formula & space group & case & functional & remark & result \\
\hline
thermal ALD of WSi2 on Si-terminated tetragonal WSi2(112) from W(CH3)6, then SiH2Cl2 & - & doses: 10 Pa for 2 s then 100 Pa for 10 s, with 5 s purges & a mean-field microkinetic model on r2SCAN+rVV10//rev-vdW-DF2 (worse than guessing on published processes) & this model missed its lab check; growth from the precursor alone may be false; the model has no sink for the precursor's carbon, so any that stays limits growth; some by-products' volatility is assumed; saturation is unsure, as dense layers rebuild the surface; unlimited, CVD-like growth from an endless supply of gas, off the film's composition, with solid C favoured; the precursor alone deposits more if its residues can form a compound; not yet steady & net Si loading per cycle at T = 300 °C 0.00 atoms/nm²; net W loading per cycle at T = 300 °C 0.30 atoms/nm² \\
Hf-substituted perovskite SrTiO3 (1 Hf on Ti sites per 4 formula units) & - & (110)-oriented film under -2% biaxial strain, space group P1, pseudocubic setting with a ≤ b & PBEsol on r2SCAN+rVV10 geometries & not checked against measurements; for one orientation of the dopants & ⟨Z*aa⟩ of Sr 2.53 e; ⟨Z*bb⟩ of Sr 2.56 e; mean Sr Born charge Z* parallel to the c axis 2.52 e; ⟨Z*aa⟩ of Hf 6.48 e; ⟨Z*bb⟩ of Hf 6.41 e; mean Hf Born charge Z* parallel to the c axis 6.57 e \\
4H-SiC & P63mc & B on C's site next to F on C's site, 4H polytype, charge +1, spin 1/2, on the quasi-cubic site of C and the quasi-cubic site of C, about C1 symmetry, nucleus: Si with 2 C at 1.83 to 1.84 Å and 1 B at 1.87 Å, 3.42 Å from the atom with the most spin & PBEsol on HSE06 geometries & this charge is never the stable one; the isotropic part lacks core polarization & isotropic hyperfine interaction with the ²⁹Si nucleus -32.4 MHz; anisotropic HF interaction constant b for ²⁹Si (defined by A∥ = a + 2b) -16.8 MHz \\
amorphous In-Ga-Zn oxide (In:Ga:Zn = 2:1:2) & - & O atom (bonded to 4 In at 2.08 to 2.46 Å), defect-free, quenched sample 1 & r2SCAN with semicore states & such values missed their lab check; a learned potential made the glass & electric quadrupole coupling constant C_Q of the O-17 nucleus -3.30 MHz \\
pristine Cu(100) & - & C atom (bonded to H, N and C, and to Cu of the surface; one of 2 alike) of intact adsorbed pyridine, θ = 0.99 nm⁻² & RPBE ΔSCF on r2SCAN+rVV10 geometries & its lab check passed, but had no case like this & BE(C 1s) relative to the Fermi edge with single-line experimental calibration 284.86 eV \\
reaction SiF(OH)2(g) → Si(OH)2(g) + F(g) & - & - & CCSD(T)//ωB97X-D3(BJ) & not checked against measurements & 0 K bond dissociation energy 4.54 eV \\
interstitial O in amorphous InGaZnO4 of low density (5.53 g/cm³) & - & at a site where it rests at charge 0 as a peroxide ion, with O bonded to Zn at 1.89 Å, In at 2.10 Å, and O bonded to Ga at 1.88 Å, Zn at 2.13 Å & r²SCAN & a learned potential made the glass; not checked against measurements, and a related check on crystals missed; the RPA puts such levels lower in energy; one site in one model; includes a lasting rearrangement of the glass & trap depth Ec − Et (0/2-) 0.72 eV \\
the reaction Ru(dmpd)* → Ru(CH3C(CH2)CC(CH2)CH3)* + H* on Ru(10-11) & - & dmpd: 2,4-dimethylpentadienyl & RPBE//rev-vdW-DF2 & - & energy barrier for the surface reaction from the adsorbed initial state 0.90 eV \\
one aluminum atom on free-standing monolayer 1H-WS2 with oxygen in place of one sulfur of the upper face & - & as adsorbed, incident from above & r2SCAN+rVV10 & this method missed its lab check & out-of-plane position relative to the sheet center plane 2.88 Å \\
polar orthorhombic Hf0.5Zr0.5O2 (space group 29) with a cation-site Ti fraction of 6.25% & - & Hf15Zr15Ti2O64 SQS (one configuration), (001) film, in-plane strain -2% biaxial, single domain, long axis labelled 1, polarization axis labelled 3 with its sense taken from the fluorite parent & LDA & not checked against measurements & piezoelectric tensor element e33 -0.99 C/m2; piezoelectric tensor element e31 -0.81 C/m2; piezoelectric tensor element e32 -1.71 C/m2; piezoelectric tensor element e15 -0.04 C/m2; piezoelectric tensor element e24 0.95 C/m2 \\
hydroxylated monoclinic HfO2(-111), with 2.3 terminal OH and 2.3 bridging OH per nm² & - & C atom (bonded to 2 H, O and C) of intact adsorbed BuOH, coverage 0.76 per nm² & r2SCAN ΔSCF on r2SCAN+rVV10 geometries & not checked against measurements & core-level C 1s binding-energy shift (relative to C bonded to 2 H, O and C in gaseous BuOH) -0.26 eV; initial-state part of the C 1s shift (relative to C bonded to 2 H, O and C in gaseous BuOH) 1.00 eV; final-state (screening) part of the C 1s shift (relative to C bonded to 2 H, O and C in gaseous BuOH) -1.26 eV \\
gas-phase ion-pair formation e⁻ + GeMe3(acac) → GeMe2(acac)⁺ + CH3⁻ + e⁻ & - & acac: acetylacetonato & ωB97M-V//ωB97X-D3(BJ) & not checked against measurements & thermochemical onset at 0 K 7.53 eV \\